Hf1 Ni1 Si2 in Pmm2 / SCAN (remark: doubtful: it includes the strain energy of another functional's geometry) / ΔH_f -0.41 eV/atom
Hf1 N5 Nb2 Zr2 in R3m / PBEsol / mean atomic volume 11.2 Å3/atom
Ge2 O6 Sc1 Ta1 in P4/mmm / SevenNet-l3i5 (machine-learned potential) / mean atomic volume 13.0 Å3/atom
Al1 Mo6 Pt1 in Pm-3 / MACE-MPA-0 (machine-learned potential) / isotropic shear modulus μ (Hill approximation) 90.74 GPa / VRH Young's modulus 244.5 GPa / elastic modulus C11 447.5 GPa / elastic modulus C12 175.6 GPa / elastic modulus C44 68.86 GPa
ordered CsSn₀.₅Ge₀.₅I₃ in P4/m, uniaxially strained by -3% along [001] / revPBE (remark: doubtful: it includes the strain energy of another functional's geometry) / strain-induced change in total energy 7.911 meV per atom
Zn4TeSe3 in P-43m / r²SCAN+D3(BJ) / elastic modulus C44 40.50 GPa / ν (Hill average) 0.299 / longitudinal wave velocity of the polycrystalline aggregate 4.322 km/s / aggregate shear-wave velocity V_S 2.313 km/s / elastic Debye temperature θ_D 268.2 K
La2YTi3O9 in P-3m1 / MACE-MPA-0 (machine-learned potential) / ΔH_f -3.27 eV/atom
ordered In₀.₅Ga₀.₅O in Pna2₁ / rev-vdW-DF2 / ρ_calc 5.585 g/cm3 / mean NN distance 1.984 Å / lattice parameter a 5.436 Å / lattice constant b 8.041 Å / lattice parameter c 5.890 Å / minimum nearest-neighbour distance for Ga 1.836 Å
ZnCl2, sheet, -2% biaxial strain in its plane / revPBE+D3(BJ) / VBM depth below vacuum 7.57 eV
Al1 Na1 Te2 in Amm2 / LDA / mean atomic volume 27.1 Å3/atom
Au1 In4 in Ccce, biaxial ε_∥ = +0.75%, (001) plane / MACE-MPA-0 (machine-learned potential) / strain-induced change in total energy 0.402 meV per atom / mean in-plane stress (negative in compression) 0.333 GPa
vanadium ditelluride, 2D slab / PBEsol / mean NN distance 2.670 Å / out-of-plane distance between the outermost atoms 3.471 Å / lattice parameter a 3.511 Å / average distance from the V site to its 6 nearest neighbors 2.671 Å